Computed values

| Compound | Symmetry | System | Theory | Remark | Result |
|---|---|---|---|---|---|
| gas-phase silylation reaction ReF6 + Si2Cl6 → Re(SiCl3)F5 + SiCl3F | - | - | transition-state theory with Eckart tunneling on ωB97M-V//ωB97X-D3(BJ) | not checked against measurements; strong spin-orbit coupling is left out | log10 rate constant (cm3 molecule-1 s-1, 100 °C, high-P limit) -48.5; log10 rate constant (cm3 molecule-1 s-1, 200 °C, high-P limit) -41.5; log10 rate constant (cm3 molecule-1 s-1, 300 °C, high-P limit) -37.0; log10 rate constant (cm3 molecule-1 s-1, 400 °C, high-P limit) -33.7 |
| HF-mediated Ti–O bond scission in the TiO2 model cluster Ti(OH)F2-OTi(OH)3 in water | - | 3 further explicit waters, etchant at 1 mol/L, a path on which the metal first binds the new group | ωB97M-V/SMD//B3LYP-D4 | this method missed its lab check; includes the metal's uptake of water; the metal may hold too few waters; forms with a further bridge, which can be much lower, were left out | free energy of the pre-reaction complex with respect to the isolated reactants at 25 °C -22.6 kJ mol⁻¹; Gibbs free energy of the first transition state (Ti-F bond formation and H transfer) relative to the separated reactants at 25 °C -6.9 kJ mol⁻¹; ΔG of the intermediate vs. separated reactants (bond intact, new ligand other than H2O on the metal, 25 °C) -66.8 kJ mol⁻¹; ΔG of the product complex vs. separated reactants (25 °C) -34.4 kJ mol⁻¹ |
| Ge (Fd-3m) with Mg on 0.781% of the Ge sites (3.4×10²⁰ cm⁻³) | - | periodic array of neutral dopants, at the undoped r2SCAN lattice, no spin-orbit coupling, conduction band edge taken at L | TASK on r2SCAN geometries | not checked against measurements; the band is ill-defined at some k-points; the mass is rough, as the band is strongly mixed | v_doped/v_undoped (band velocity at the Fermi surface, supercell folding corrected) 0.82 |
| reaction 3/2 Mo2N(s) + MoOCl4(g) → 2 MoCl2(s) + 1/2 MoO2(s) + 3/2 MoN(s) | - | - | RPBE//rev-vdW-DF2 | this method missed its lab check, putting depositions too far uphill | electronic contribution to the reaction energy -1.34 eV; ΔG at 200 °C with each gas at 1 bar -0.06 eV; ΔG at 300 °C with each gas at 1 bar 0.19 eV; ΔG at 400 °C with each gas at 1 bar 0.44 eV |
| 4 Ti(CH3)Cl3 + Al(CH3)3 → TiAl + 3 TiCl4 + 7 CH3 (TiAl solid, all other species gaseous) | - | - | ωB97M-V with measured sublimation enthalpies and rev-vdW-DF2's formation energy of the solid | this method missed its lab check | 298 K reaction enthalpy 11.17 eV |
| free-standing ZnO (100) thin film of 6 cation layers (body-centred tetragonal, P42/mnm) | - | indexed on a 5.5 × 5.5 × 3.3 Å cell, 2×1 cell, with 2 H2O taken up on each face per 36 Å² cell | r2SCAN+rVV10 | this method missed its lab check | E_surf (mean of both faces, relative to the crystal and free H2O at 0 K) -0.1 J m⁻²; mean H2O uptake energy per molecule, relative to the adsorbate-free film (negative if downhill) -1.109 eV |
| GeH(GeH3)(SiH3)-GeH3 as a SiGe cluster model, Ge-Ge bond oxidized by CH3CO3H(aq) | - | 3 further explicit waters, etchant at 1 mol/L, one-step oxidation | ωB97M-V/SMD//B3LYP-D4 | this method missed its lab check; the change with temperature is unreliable; B3LYP-D4 and ωB97M-V disagree, so the saddle may be misplaced; probably too high, as this functional overestimates saddles with a long O-O bond; ωB97M-V's barriers for Ge and SiGe are far above those from measured etch rates | log10(k_Eyring/s⁻¹) per bond at 80 °C with 1 mol/L etchant -10.7 |
| monoclinic hafnium dioxide | - | Se_{O}, charge +3, spin 1/2, on the O site with 3 Hf at a mean 2.08 Å, about C1 symmetry, nucleus: Hf with 6 O at 2.00 to 2.30 Å and 1 Se at 2.55 Å, 2.55 Å from the atom with the most spin | HSE06 | this charge is never the stable one; the isotropic part lacks core polarization | Hf-177 isotropic HFCC -8.02 MHz; dipolar ¹⁷⁷Hf hyperfine coupling constant T (A∥ = a_iso + 2T) 0.73 MHz |
| copper | Fm-3m, #225 | kink in the step along [011] on the (100) surface, unreconstructed, from the vicinal (11 -2 1) surface with kinks 7.6 Å apart and terraces 9.3 Å wide | r2SCAN+rVV10 on rescaled PBEsol geometries | this method missed its lab check; not converged with the slab's thickness or the k-mesh | average thermal kink spacing estimated at 25 °C for non-interacting kinks 28 nm |
| a-GaZnO (Ga:Zn = 5:1) | - | O atom (bonded to 2 Ga and 1 Zn at 1.82 to 2.06 Å), defect-free, quenched sample 3 | r²SCAN | such values missed their lab check; a learned potential made the glass | ¹⁷O quadrupole coupling constant (C_Q) 5.51 MHz; electric-field-gradient (EFG) asymmetry η 0.41 |
| uncovered (110) surface of GeO2 with the rutile structure | - | ordered monolayer of the carboxylic acid C13H26O2 (R-COOH → RCOO* + H*, R = dodecyl, H* on a surface anion), 4.2 molecules per nm², 3 per cell | rev-vdW-DF2 | this kind of calculation missed its lab check; sensitive to the slab's thickness; such tilts were far too large; protons moved, so the layer isn't quite the equation's product | mean tilt angle θ of the tails relative to the surface normal 45.7 deg |
| a-InGaZnO (In:Ga:Zn = 2:1:3) | - | In atom (bonded to 6 O; to 5 O without the defect; 2.54 Å from the defect) at interstitial H (charge -1; as a hydroxyl; nearest metals Zn at 2.1 Å, Zn at 2.3 Å, Zn at 2.4 Å, In at 2.5 Å and In at 2.7 Å) | r²SCAN | such values missed their lab check, which had only other elements; a learned potential made the glass; the structure isn't a minimum in HSE06; metals trap two of the electrons, and in HSE06 such forms are almost never as stable as charge +1; includes a lasting rearrangement of the glass | ¹¹⁵In quadrupolar coupling constant C_Q 230 MHz; electric-field-gradient (EFG) asymmetry η 0.48 |
| SiH2F2 adsorbed on the Si-terminated Mo5Si3(110) surface | - | - | RPBE//rev-vdW-DF2 | the same calculation in rev-vdW-DF2 missed its lab check on binding energies | ΔG of adsorption at 200 °C and a pressure of 10 Pa, harmonic adsorbate model 0.67 eV; ΔG of adsorption at 300 °C and a pressure of 10 Pa, harmonic adsorbate model 0.92 eV; ΔG of adsorption at 400 °C and a pressure of 10 Pa, harmonic adsorbate model 1.17 eV |
| TaSi2 | P6222 | Ir on Ta's site | r²SCAN | not checked against measurements | solution energy of Ir relative to bulk Ir and bulk Ta 1.39 eV |
| pristine Pt(111) | - | N atom (in C6H18N3Ti; bonded to 2 C and Ti) of the adsorbed product of the step Ti(NMe2)4 → Ti(NMe2)3* + NMe2*, coverage 0.94 per nm² | r2SCAN on r2SCAN+rVV10 geometries | the program warned about the relaxation's electronic state; the product may have lower forms | initial-state Bader charge of N (no core hole) -1.25 e; QTAIM charge of N in the presence of the core hole, including the hole's charge -1.18 e; ΔN_Bader of the adsorbate (core-hole state minus ground state, overestimates charge transfer) 0.73 |
| 4H-SiC (P63mc) with Mn on 2.78% of the Si sites (1.3×10²¹ cm⁻³) | - | periodic array of neutral dopants, site beside 4 C (quasi-cubic), at the undoped r2SCAN lattice, site symmetry 3m, no spin-orbit coupling | HSE06 on r2SCAN geometries | not checked against measurements; another form is close in energy, and other methods may prefer it | calculated bandgap shift upon doping, measured between the host-like band edges 0.145 eV |
| elementary step CH3CH2OH(ads) → CH2CH2OH(ads) + H(ads) on Mo(110) at a toluene precoverage of 1.1 nm⁻² | - | 1.75 nm² cell | r2SCAN+rVV10//rev-vdW-DF2 | not checked against measurements | energy of reaction with all species adsorbed separately -0.66 eV |
| monoclinic zirconium oxide | - | Mg_{Zr}-N_{O} associate, charge +3, on the O site with 3 Zr at 2.05 to 2.16 Å | r²SCAN | such values missed their lab check | initial-state O 1s core-level binding energy shift relative to the pristine crystal for an atom 1.3 Å from the defect center 4.42 eV; initial-state O 1s core-level binding energy shift relative to the pristine crystal for an atom 1.4 Å from the defect center 4.47 eV; initial-state O 1s core-level binding energy shift relative to the pristine crystal for an atom 2.4 Å from the defect center 0.41 eV; initial-state O 1s core-level binding energy shift relative to the pristine crystal for an atom 2.7 Å from the defect center 0.14 eV; oxygen 1s initial-state core-level shift (CLS) in binding energy with respect to the pristine crystal, for the one atom with the lower value among 2 inequivalent types 2.9 Å from the center of the defect 0.06 eV; initial-state O 1s core-level binding energy shift relative to the pristine crystal for an atom 2.9 Å from the defect center (higher value of 2 inequivalent site types at that distance) 0.31 eV |
| aqueous cleavage of the Si-Ge bond of SiH-Ge at a corner of a ten-atom cage cut from silicon and capped with H, as on a (111) face, with Si elsewhere (a cluster model of SiGe) by F⁻ | - | 3 further explicit waters, etchant at 1 mol/L, associative path | LC-ωPBE-D3(BJ)/SMD//B3LYP-D4 | this method missed its lab check; the change with temperature is unreliable; ωB97M-V's barriers for Ge and SiGe are far above those from measured etch rates | log10(k_Eyring/s⁻¹) per bond at 80 °C with 1 mol/L etchant -5.6 |
| initially bare GaAs(110), after adsorbing 8.9 Cl per nm² | - | 1.35 nm² cell | HSE06//r2SCAN+rVV10 | a rebuilt layer, which a real surface needn't reach; r2SCAN+rVV10 missed its lab check on level shifts | Ev of the slab's upper half relative to E_vac -7.24 eV; local LUMO energy in the slab's upper half (vacuum level as zero) -4.85 eV |
| cubic Y2O3 | Ia-3 | F on O's site, net spin 0 μB at charge +1 and 1 μB at charge 0 | HISS | - | generalised configuration coordinate offset ΔQ between the +1 and 0 charge states 2.94 amu^½ Å; maximum atomic displacement between charge states +1 and 0 0.18 Å |
| α-aluminium oxide | - | Sc_{Al}, charge -1, spin 1/2, about C1 symmetry, nucleus: O with 4 Al at 1.85 to 1.98 Å, 3.31 Å from the atom with the most spin | DD-PBE0 on HSE06 geometries | - | isotropic ¹⁷O hyperfine constant A_iso -13.1 MHz; A_dip(¹⁷O) (A∥ = A_iso + 2A_dip) -1.10 MHz; ¹⁷O quadrupolar coupling constant CQ 2.31 MHz; Voronoi spin population of the atom 0.018 electrons |
| transition state of the gas-phase reaction HfCp2Cl2 + cyclo[NHSiH2NHSiH2] → Hf(NHSiH2NHSiH2(cyclo[CHCHCHCHCH]))CpCl2 | - | singlet path; second reactant: a molecular model of a silazane ring of two Si; surface modeled: silicon nitride | ωB97X-D3(BJ) | another of the model's groups binds in the highest saddle, which may lie too low | bond length d_Hf–Si of the additional bond between the two reacting species 2.95 Å; Mayer bond order of the additional Hf–Si bond between the two reactants 0.24; bond length d_Hf–H of the additional bond between the two reacting species 2.16 Å; Mayer bond order of the additional Hf–H bond between the two reactants 0.24; bond length d_C–Si of the additional bond between the two reacting species 2.43 Å |
| hexagonal gallium(III) nitride | - | B_{Ga}-F_{i} associate, charge 0, C1 but nearly Cs symmetry, local vibrational mode: the 5th highest of 7, in a phonon gap | r²SCAN | its lab check passed, but had no case like this | harmonic wavenumber ν̃ 471 cm⁻¹; harmonic local-mode frequency with boron-10 substituted for the defect's boron-11 atom 474 cm⁻¹ |
| a-GaZnO (Ga:Zn = 2:1) | - | O atom (bonded to 3 Ga at 1.82 to 2.03 Å), defect-free, quenched sample 3 | r²SCAN | such values missed their lab check; a learned potential made the glass; the sign means little, as η is near 1 | ¹⁷O quadrupole coupling constant (C_Q) 3.75 MHz; electric-field-gradient (EFG) asymmetry η 0.96 |
| osmium | P6_3/mmc, #194 | free-standing 1.08 nm thick (0001) film, 5 atomic layers, with 7.7 F atoms/nm² adsorbed in an ordered layer on the top face, 300 K, current along [1-100] | PBEsol + non-self-consistent spin-orbit coupling on rescaled r2SCAN geometries | not checked against measurements | Sharvin conductance per unit width with EF shifted by -0.2 eV 15.8 G₀/nm; Sharvin conductance per unit width with EF shifted by -0.1 eV 16.9 G₀/nm; Sharvin conductance per unit width with EF shifted by +0.1 eV 17.6 G₀/nm; Sharvin conductance per unit width with EF shifted by +0.2 eV 18.3 G₀/nm |
| gas-phase formation of RhHF5 and GeH3F from RhF6 and GeH4 via ligand exchange | - | - | ωB97X-D3(BJ) | - | reacting Rh-F bond length in reactant 1 1.81 Å; Mayer's bond order for the reacting rhodium-fluorine bond in the first-listed reactant 0.90; q(Rh) (Hirshfeld, reactant 1) 1.05 e; Ge–H interatomic distance for the bond undergoing reaction in the second reactant 1.53 Å; Mayer bond order (MBO) of the reactive Ge–H bond in the second reactant 0.96; Ge Hirshfeld charge (reactant 2) 0.24 e |
| an O vacancy near the interface of orthorhombic HfO2(100) on amorphous SiO2 | - | 4.5 Å into the orthorhombic HfO2 from interface 1, at a site bonded to 3 Hf | HSE06 | one site in one model | net spin polarization N↑ − N↓ in charge state 0 0.00 Bohr magnetons; shortest Hf-Hf distance across the vacancy in charge state 0 3.46 Å |
| hydroxylated α-cristobalite SiO2(101) (single silanols, 4.9 OH/nm²) | - | band of the bend of OH bonded to Si (the lower in wavenumber of 2 such; one mode per cell) at the reacting site after the step O-HfCl3* + tBuOH → O-HfCl2(OtBu)* + HCl (earlier: HfCl4 binds at O-H and loses Cl as HCl), 1.6 nm² cell | PBEsol | not checked against measurements; the product may have lower forms; rough, from few k-points | in-plane IR intensity per cell (x + y) 8.8 km/mol |
| Si(NHSiH3)3-NH2 + 2 HF reaction in water (Si–N cleavage, silicon nitride cluster model) | - | 3 further explicit waters, etchant at 1 mol/L, its parts already together, associative path | PBE0-D3(BJ)/SMD//B3LYP-D4 | this method missed its lab check | Gibbs free energy change for forming the intermediate adduct from the separated reactants at 25 °C -37.2 kJ mol⁻¹ |
| a-InGaZnO (In:Ga:Zn = 2:3:1) | - | Zn atom (bonded to 4 O; 2.24 Å from the defect) at an O vacancy holding one H (charge +1; as H on metal; the missing O was bonded to 1 In, 2 Ga and 1 Zn; nearest metals Ga at 1.8 Å, Zn at 2.2 Å, In at 2.4 Å, Ga at 3.1 Å and Zn at 3.5 Å) | HSE06 on r2SCAN geometries | such values missed their lab check; a learned potential made the glass; includes a lasting rearrangement of the glass | C_Q(⁶⁷Zn) 20.4 MHz |
| InAlP2 | P-4m2, #115 | Re_{Al} | r²SCAN | - | d_min(Re–P), q = -1 2.31 Å; Δr(Re) from the lattice site, q = -1 0.09 Å |